Calculated properties

Calculations on S substituting for Se in YScSe2 (R-3m) (1 in 14) with r2SCAN+D3(BJ)-ATM yield a DOS within ~0.4 eV of E_F of 0.495 states/eV per atom.

Calculations on the point defect Pt(Mg)^× in MgPt2 (I4_1/amd) (24-site supercell) with PBEsol yield a DOS within ~0.4 eV of E_F of 0.569 states/eV per atom.

Calculations on the point defect Cr(Fe) (site 4 of 4) in Fe13Ge3 (Pm-3m) (7.69% Cr-doped) with LDA (remark: doubtful) yield a DOS within ~0.4 eV of E_F of 1.050 states/eV per atom, a spin polarization near the Fermi level of 8.13 %, a total magnetization of the cell of 18.91 μ_B and a maximum local spin moment of 2.302 μ_B.

With BLYP, we obtain for Hf6Ta2Si2GeC (C2) a DOS within ~0.4 eV of E_F of 0.420 states/eV per atom.

Calculations on the point defect In(Y)^× in YCuIn5 (P4/mmm) (28-site supercell) with r²SCAN yield a DOS within ~0.4 eV of E_F of 0.402 states/eV per atom.

Calculations on Ag substituting for Si in TaSi2 (P3212) (1 in 18) with HSE06 yield a DOS within ~0.4 eV of E_F of 0.218 states/eV per atom.

Calculations on the point defect La(Mo) in D019 MoIr3 (on 1 of 6 sublattice sites) with r²SCAN yield a DOS within ~0.4 eV of E_F of 0.563 states/eV per atom.

With SG4, we obtain for Mg3Y3PdAuCu (P3) a DOS within ~0.4 eV of E_F of 0.768 states/eV per atom.